First-principles data

When WInAl₂ (I4/mmm) is calculated with MACE-MPA-0 (machine-learned potential) (remark: doubtful: the cell is unstable against strain in DFT), the elastic tensor component C11 is 178.1 GPa, the elastic tensor component C12 is 191.7 GPa, the elastic tensor component C13 is 86.34 GPa, the elastic tensor component C33 is 242.2 GPa and the elastic tensor component C44 is 58.66 GPa. We ran SevenNet-0 (machine-learned potential) on SnInSeS (R3m) and found that its elastic tensor component C11 is 38.02 GPa, its elastic tensor component C12 is 16.74 GPa, its elastic tensor component C13 is 5.94 GPa, its elastic tensor component C33 is 13.77 GPa and its elastic tensor component C44 is -14.40 GPa. When HfPdNiGa (F-43m) is calculated with MACE-MPA-0 (machine-learned potential), the elastic tensor component C11 is 148.1 GPa, the elastic tensor component C12 is 153.3 GPa and the elastic tensor component C44 is 28.32 GPa. We ran EAM (force field) on MoCuAl₄ (P4/mmm) (remark: doubtful: it relaxed to a cell whose proportions differ from the given one's by over 8%) and found that its elastic tensor component C11 is 57.89 GPa, its elastic tensor component C12 is 113.0 GPa, its elastic tensor component C13 is 70.81 GPa, its elastic tensor component C33 is 82.72 GPa and its elastic tensor component C44 is 10.95 GPa. When TaZnAg (P4/nmm) is calculated with PET-OMat-S (machine-learned potential), the elastic tensor component C11 is 231.5 GPa, the elastic tensor component C12 is 74.28 GPa, the elastic tensor component C13 is 89.57 GPa, the elastic tensor component C33 is 154.2 GPa and the elastic tensor component C44 is 52.28 GPa. When Mg₂Sc₂Pt₄B (I4/mmm) is calculated with DFT-PBEsol (remark: doubtful: the cell is unstable against strain in DFT), the elastic tensor component C11 is 127.9 GPa, the elastic tensor component C12 is 158.8 GPa, the elastic tensor component C13 is 103.5 GPa, the elastic tensor component C33 is 201.8 GPa and the elastic tensor component C44 is 22.44 GPa. We ran SevenNet-0 (machine-learned potential) on Fe3Ir4Ga (P4/mmm) (remark: doubtful: it relaxed to a cell whose proportions differ from the given one's by over 8%) and found that its elastic tensor component C11 is 384.3 GPa, its elastic tensor component C12 is 143.4 GPa, its elastic tensor component C13 is 205.5 GPa, its elastic tensor component C33 is 301.2 GPa and its elastic tensor component C44 is 86.46 GPa. We ran MACE-MPA-0 (machine-learned potential) on Na₂SrSiO₄ (I4̄2m) and found that its elastic tensor component C11 is 156.7 GPa, its elastic tensor component C12 is 3.84 GPa, its elastic tensor component C13 is 61.27 GPa, its elastic tensor component C33 is 99.81 GPa, its elastic tensor component C44 is -39.99 GPa and its highest phonon frequency at q = 0 for the cell used in the calculation is 820.7 cm-1. We ran PET-OMat-S (machine-learned potential) on RbLi₂As (R3m) and found that its elastic tensor component C11 is 61.89 GPa, its elastic tensor component C12 is 5.22 GPa, its elastic tensor component C13 is -2.50 GPa, its elastic tensor component C33 is 40.80 GPa and its elastic tensor component C44 is -0.06 GPa. When Cu₃Co (R3̄m) is calculated with PET-OMat-S (machine-learned potential), the elastic tensor component C11 is 256.7 GPa, the elastic tensor component C12 is 116.5 GPa, the elastic tensor component C13 is 80.56 GPa, the elastic tensor component C33 is 309.5 GPa and the elastic tensor component C44 is 32.09 GPa. When SrAg₂Te₂ (P3̄m1) is calculated with DFT (LDA) (remark: doubtful: the cell is unstable against strain in DFT), the elastic tensor component C11 is 75.87 GPa, the elastic tensor component C12 is 47.04 GPa, the elastic tensor component C13 is 39.55 GPa, the elastic tensor component C33 is 74.72 GPa and the elastic tensor component C44 is -34.51 GPa. When NaLuP₂O₆ (R3) is calculated with SevenNet-l3i5 (machine-learned potential) (remark: doubtful: it relaxed to a cell whose proportions differ from the given one's by over 8%), the elastic tensor component C11 is 60.38 GPa, the elastic tensor component C12 is 7.05 GPa, the elastic tensor component C13 is -1.71 GPa, the elastic tensor component C33 is 3.17 GPa and the elastic tensor component C44 is -1.19 GPa. When RbCs₂Bi (Fm3̄m) is calculated with DFT-PBEsol, the elastic tensor component C11 is 10.02 GPa, the elastic tensor component C12 is 9.81 GPa and the elastic tensor component C44 is 10.00 GPa. When La2InTe (P4/mmm) is calculated with PET-OMat-S (machine-learned potential), the elastic tensor component C11 is 60.39 GPa, the elastic tensor component C12 is 65.11 GPa, the elastic tensor component C13 is 10.95 GPa, the elastic tensor component C33 is 110.5 GPa and the elastic tensor component C44 is 7.86 GPa. When MgTaIr2 (Fm-3m) is calculated with DFT-PBEsol (remark: doubtful: the cell is unstable against strain in DFT), the elastic tensor component C11 is 112.6 GPa, the elastic tensor component C12 is 297.6 GPa and the elastic tensor component C44 is 117.9 GPa. We ran PET-OMat-S (machine-learned potential) on Au4Sn3 (I4/mmm) and found that its elastic tensor component C11 is 65.19 GPa, its elastic tensor component C12 is 56.65 GPa, its elastic tensor component C13 is 40.36 GPa, its elastic tensor component C33 is 49.78 GPa and its elastic tensor component C44 is -15.15 GPa.